First-principles data

## alpha-Ga2O3 [R-3c], P on Ga's site, charge +2, no free-carrier scattering, 1e20 defects/cm³
PBEsol (partly with r2SCAN force constants) + T-matrix and Boltzmann transport results
remark: the same calculation in r2SCAN missed its lab check on dopants that give free carriers; the defect's scattering is probably a little low
mean defect scattering rate of 1.5 THz phonons: 0.80 ns⁻¹
mean defect scattering rate of 2 THz phonons: 3.3 ns⁻¹
mean defect scattering rate of 3 THz phonons: 44 ns⁻¹
mean defect scattering rate of 4 THz phonons: 70 ns⁻¹
mean defect scattering rate of 6 THz phonons: 85 ns⁻¹
mean defect scattering rate of 8 THz phonons: 110 ns⁻¹

## cubic diamond (C), substitutional Sn dopant, neutral, 1e20 defects/cm³
PBEsol (partly with r2SCAN force constants) + T-matrix and Boltzmann transport results
remark: the same calculation in r2SCAN missed its lab check; from a small supercell, whose images affect the defect strongly
mean defect scattering rate of 4 THz phonons: 10 ns⁻¹
mean defect scattering rate of 6 THz phonons: 860 ns⁻¹
mean defect scattering rate of 8 THz phonons: 170 ns⁻¹
mean defect scattering rate of 12 THz phonons: 68 ns⁻¹
mean defect scattering rate of 16 THz phonons: 120 ns⁻¹
mean defect scattering rate of 24 THz phonons: 110 ns⁻¹

## wurtzite AlN [P63mc], Sc on the Al site, neutral, 1e20 defects/cm³
HSE06 (partly with r2SCAN force constants) + T-matrix and Boltzmann transport results
remark: the same calculation in r2SCAN missed its lab check
mean defect scattering rate of 2 THz phonons: 0.39 ns⁻¹
mean defect scattering rate of 3 THz phonons: 2.7 ns⁻¹
mean defect scattering rate of 4 THz phonons: 16 ns⁻¹
mean defect scattering rate of 6 THz phonons: 150 ns⁻¹
mean defect scattering rate of 8 THz phonons: 67 ns⁻¹
mean defect scattering rate of 12 THz phonons: 31 ns⁻¹

## 4H-SiC [P63mc], Na interstitial defect, 4H polytype, charge +1, no free-carrier scattering, 1e20 defects/cm³
PBEsol (partly with r2SCAN force constants) + T-matrix and Boltzmann transport results
remark: the same calculation in r2SCAN missed its lab check on dopants that give free carriers; the defect's scattering is probably a little low; from a small supercell, whose images affect the defect strongly
mean defect scattering rate of 2 THz phonons: 0.12 ns⁻¹
mean defect scattering rate of 3 THz phonons: 0.63 ns⁻¹
mean defect scattering rate of 4 THz phonons: 2.1 ns⁻¹
mean defect scattering rate of 6 THz phonons: 13 ns⁻¹
mean defect scattering rate of 8 THz phonons: 69 ns⁻¹
mean defect scattering rate of 12 THz phonons: 140 ns⁻¹

## zinc-blende InAs, Li interstitial defect, charge +1, no free-carrier scattering, 1e20 defects/cm³
PBEsol (partly with r2SCAN force constants) + T-matrix and Boltzmann transport results
remark: the same calculation in r2SCAN missed its lab check on dopants that give free carriers; the defect's scattering is probably a little low; the host's gap nearly or wholly closes in this functional
mean defect scattering rate of 0.5 THz phonons: 0.030 ns⁻¹
mean defect scattering rate of 1 THz phonons: 1.4 ns⁻¹
mean defect scattering rate of 1.5 THz phonons: 33 ns⁻¹
mean defect scattering rate of 2 THz phonons: 41 ns⁻¹

## rutile GeO2, F on the O site, charge +1, no free-carrier scattering, 1e20 defects/cm³
PBEsol (partly with r2SCAN force constants) + T-matrix and Boltzmann transport results
remark: the same calculation in r2SCAN missed its lab check on dopants that give free carriers; the defect's scattering is probably a little low
mean defect scattering rate of 1.5 THz phonons: 0.13 ns⁻¹
mean defect scattering rate of 2 THz phonons: 0.45 ns⁻¹
mean defect scattering rate of 3 THz phonons: 3.1 ns⁻¹
mean defect scattering rate of 4 THz phonons: 15 ns⁻¹
mean defect scattering rate of 6 THz phonons: 32 ns⁻¹
mean defect scattering rate of 8 THz phonons: 54 ns⁻¹

## zinc-blende GeSi [F-43m], interstitial Al, ordered model, charge +1, no free-carrier scattering, 1e20 defects/cm³
r2SCAN + T-matrix and Boltzmann transport results
remark: this method missed its lab check on dopants that give free carriers; the real, disordered material conducts heat much less well
mean defect scattering rate of 0.5 THz phonons: 0.0076 ns⁻¹
mean defect scattering rate of 1 THz phonons: 0.13 ns⁻¹
mean defect scattering rate of 1.5 THz phonons: 0.93 ns⁻¹
mean defect scattering rate of 2 THz phonons: 6.7 ns⁻¹
mean defect scattering rate of 3 THz phonons: 50 ns⁻¹
mean defect scattering rate of 4 THz phonons: 45 ns⁻¹

## zinc-blende BP [F-43m], La on B's site, neutral, La relaxed off the site, 1e20 defects/cm³
HSE06 (partly with r2SCAN force constants) + T-matrix and Boltzmann transport results
remark: the same calculation in r2SCAN missed its lab check; from a small supercell, whose images affect the defect strongly; rough, as an atom is too loosely held to be harmonic; the force constants are rough
mean defect scattering rate of 1.5 THz phonons: 8.8 ns⁻¹
mean defect scattering rate of 2 THz phonons: 330 ns⁻¹
mean defect scattering rate of 3 THz phonons: 230 ns⁻¹
mean defect scattering rate of 4 THz phonons: 48 ns⁻¹
mean defect scattering rate of 6 THz phonons: 110 ns⁻¹
mean defect scattering rate of 8 THz phonons: 160 ns⁻¹

## wurtzite GaN [P63mc], Ge on the Ga site, charge +1, no free-carrier scattering, 1e20 defects/cm³
PBEsol (partly with r2SCAN force constants) + T-matrix and Boltzmann transport results
remark: the same calculation in r2SCAN missed its lab check on dopants that give free carriers; the defect's scattering is probably a little low
mean defect scattering rate of 1 THz phonons: 0.0033 ns⁻¹
mean defect scattering rate of 1.5 THz phonons: 0.018 ns⁻¹
mean defect scattering rate of 2 THz phonons: 0.059 ns⁻¹
mean defect scattering rate of 3 THz phonons: 0.37 ns⁻¹
mean defect scattering rate of 4 THz phonons: 1.9 ns⁻¹
mean defect scattering rate of 6 THz phonons: 8.0 ns⁻¹

## α-Al2O3, Ca on the Al site, charge -1, no free-carrier scattering, 1e20 defects/cm³
PBEsol (partly with r2SCAN force constants) + T-matrix and Boltzmann transport results
remark: the same calculation in r2SCAN missed its lab check on dopants that give free carriers; the defect's scattering is probably a little low
mean defect scattering rate of 2 THz phonons: 0.56 ns⁻¹
mean defect scattering rate of 3 THz phonons: 3.6 ns⁻¹
mean defect scattering rate of 4 THz phonons: 22 ns⁻¹
mean defect scattering rate of 6 THz phonons: 140 ns⁻¹
mean defect scattering rate of 8 THz phonons: 110 ns⁻¹
mean defect scattering rate of 12 THz phonons: 150 ns⁻¹

## β-Si3N4, Mg interstitial defect, charge +2, no free-carrier scattering, 1e20 defects/cm³
PBEsol (partly with r2SCAN force constants) + T-matrix and Boltzmann transport results
remark: the same calculation in r2SCAN missed its lab check on dopants that give free carriers; the defect's scattering is probably a little low; this method makes the pure crystal's conductivity far too high; rough, as an atom is too loosely held to be harmonic
mean defect scattering rate of 2 THz phonons: 0.94 ns⁻¹
mean defect scattering rate of 3 THz phonons: 29 ns⁻¹
mean defect scattering rate of 4 THz phonons: 7.4 ns⁻¹
mean defect scattering rate of 6 THz phonons: 40 ns⁻¹
mean defect scattering rate of 8 THz phonons: 78 ns⁻¹
mean defect scattering rate of 12 THz phonons: 43 ns⁻¹

## zinc-blende AlP [F-43m], As on the P site, neutral, 1e20 defects/cm³
HSE06 (partly with r2SCAN force constants) + T-matrix and Boltzmann transport results
remark: the same calculation in r2SCAN missed its lab check
mean defect scattering rate of 1 THz phonons: 0.10 ns⁻¹
mean defect scattering rate of 1.5 THz phonons: 0.66 ns⁻¹
mean defect scattering rate of 2 THz phonons: 3.2 ns⁻¹
mean defect scattering rate of 3 THz phonons: 74 ns⁻¹
mean defect scattering rate of 4 THz phonons: 68 ns⁻¹
mean defect scattering rate of 6 THz phonons: 39 ns⁻¹

## wurtzite ZnO [P63mc], In on the Zn site, charge +1, no free-carrier scattering, 1e20 defects/cm³
r2SCAN + T-matrix and Boltzmann transport results
remark: this method missed its lab check on dopants that give free carriers; the defect's scattering is probably a little low
mean defect scattering rate of 1.5 THz phonons: 3.0 ns⁻¹
mean defect scattering rate of 2 THz phonons: 23 ns⁻¹
mean defect scattering rate of 3 THz phonons: 34 ns⁻¹
mean defect scattering rate of 4 THz phonons: 19 ns⁻¹

## monoclinic HfO2, Ca on the Hf site, charge -2, no free-carrier scattering, 1e20 defects/cm³
HSE06 (partly with r2SCAN force constants) + T-matrix and Boltzmann transport results
remark: the same calculation in r2SCAN missed its lab check on dopants that give free carriers; the defect's scattering is probably a little low; the host's anharmonic force constants fit less well than usual
mean defect scattering rate of 1.5 THz phonons: 1.9 ns⁻¹
mean defect scattering rate of 2 THz phonons: 5.3 ns⁻¹
mean defect scattering rate of 3 THz phonons: 28 ns⁻¹
mean defect scattering rate of 4 THz phonons: 65 ns⁻¹
mean defect scattering rate of 6 THz phonons: 86 ns⁻¹
mean defect scattering rate of 8 THz phonons: 92 ns⁻¹

## ZB GaAs, Sb on the Ga site, charge +1, 1 unpaired electron, no free-carrier scattering, 1e20 defects/cm³
PBEsol (partly with r2SCAN force constants) + T-matrix and Boltzmann transport results
remark: the same calculation in r2SCAN missed its lab check on dopants that give free carriers; the defect's scattering is probably a little low; leaves out scattering by the defect's spin or reorientation; from a small supercell, whose images affect the defect strongly
mean defect scattering rate of 0.5 THz phonons: 0.19 ns⁻¹
mean defect scattering rate of 1 THz phonons: 7.0 ns⁻¹
mean defect scattering rate of 1.5 THz phonons: 140 ns⁻¹
mean defect scattering rate of 2 THz phonons: 62 ns⁻¹
mean defect scattering rate of 3 THz phonons: 40 ns⁻¹
mean defect scattering rate of 4 THz phonons: 14 ns⁻¹

## diamond-cubic Ge, substitutional N dopant, charge -1, no free-carrier scattering, 1e20 defects/cm³
r2SCAN + T-matrix and Boltzmann transport results
remark: this method missed its lab check on dopants that give free carriers; sensitive to a small gap between the defect's levels
mean defect scattering rate of 0.5 THz phonons: 0.058 ns⁻¹
mean defect scattering rate of 1 THz phonons: 1.0 ns⁻¹
mean defect scattering rate of 1.5 THz phonons: 5.9 ns⁻¹
mean defect scattering rate of 2 THz phonons: 23 ns⁻¹
mean defect scattering rate of 3 THz phonons: 37 ns⁻¹
mean defect scattering rate of 4 THz phonons: 12 ns⁻¹